First-principles data

According to harmonic transition-state theory on rev-vdW-DF2, the reaction CH3CCHC(CH3)O* → CH3CCHCCH3* + O* on Al-terminated NiAl(100) (remark: this method missed its lab check on barriers; a lower path, on which other bonds change too, may exist) has a log10 of the forward rate constant in s⁻¹ (200 °C) of 8.7, a log10 of the forward rate constant in s⁻¹ (300 °C) of 9.5, a log10 of the forward rate constant in s⁻¹ (400 °C) of 10.0 and a log10 of the backward rate constant in s⁻¹ (300 °C, per site at unit coverages) of -2.6.
According to harmonic transition-state theory on r2SCAN+rVV10//rev-vdW-DF2, the surface step SiHI3* → SiHI2* + I* on the Ni termination of δ-Ni2Si(100) (cell axes b < a < c) covered beforehand with 2.9 PF3 per nm² (1.05 nm² cell) (remark: the same calculation in rev-vdW-DF2 missed its lab check on clean surfaces' barriers; the layer rearranges into a higher form than its reference, and a lower one may exist; an adsorbate has partly split; an adsorbed state may be short-lived) has a log10 of the forward rate constant in s⁻¹ (200 °C) of 8.9, a log10 of the forward rate constant in s⁻¹ (300 °C) of 9.6 and a log10 of the forward rate constant in s⁻¹ (400 °C) of 10.0.
According to harmonic transition-state theory on optB88-vdW//rev-vdW-DF2, the reaction Ir(EtCp)(chd)* + O* → Ir(cyclo[C(CHCH3)CHCHCHCH])(chd)* + OH* on Ir(111) precovered with 5.0 O per nm² (1.61 nm² cell, chd: 1,3-cyclohexadiene) (remark: the same calculation in rev-vdW-DF2 missed its lab check on clean surfaces' barriers; an adsorbed state may be short-lived; may be too fast, as any rise to the separated fragments isn't counted) has a log10 of the forward rate constant in s⁻¹ (200 °C, per site at unit coverages) of 1.8, a log10 of the forward rate constant in s⁻¹ (300 °C, per site at unit coverages) of 3.8 and a log10 of the forward rate constant in s⁻¹ (400 °C, per site at unit coverages) of 5.2.
According to harmonic transition-state theory on RPBE//rev-vdW-DF2, the reaction MoO2I2* → MoO2I* + I* on Mo(110) precovered with 5.3 I per nm² (1.12 nm² cell) (remark: the layer rearranges into a higher form than its reference, and a lower one may exist; no saddle, and the path may rise further; may be too fast, as any rise to the separated fragments isn't counted) has a log10 of the forward rate constant in s⁻¹ (200 °C) of 7.1, a log10 of the forward rate constant in s⁻¹ (300 °C) of 8.1, a log10 of the forward rate constant in s⁻¹ (400 °C) of 8.7 and a log10 of the reaction probability per collision from the gas (300 °C, if the layer doesn't block it) of -8.2.